Calculated properties

| Compound | Space group | Case | Method | Result |
|---|---|---|---|---|
| BiSbSeTe2 | C2/m | - | r2SCAN+D3(BJ) | lattice constant a 20.55 Å; lattice constant b 4.247 Å; lattice constant c 7.372 Å; density 6.913 g/cm³; mean distance to the nearest neighbour 2.996 Å; β of the conventional cell 96.80 ° |
| alpha-Si$_{3}$N$_{4}$ | - | germanium on the silicon site (Ge$_{\mathrm{Si}}$) (site 2 of 2), site fraction 1/12 | GGA-PBE | lattice constant a 7.854 Å; lattice constant c 5.685 Å; mean distance from the doped site to its 4 nearest neighbours 1.836 Å; change in volume per atom 1.567 % |
| Al$_{4}$PAsSb$_{2}$ | P1 | - | GGA-PBEsol | lattice constant a 4.148 Å; lattice constant b 7.181 Å; lattice constant c 7.210 Å |
| TiWO$_{4}$ | I$\bar{4}$m2 | - | r²SCAN | lattice constant a 3.901 Å; lattice constant c 8.613 Å; density 7.491 g/cm³; mean distance to the nearest neighbour 1.952 Å; shortest distance between two atoms 1.951 Å |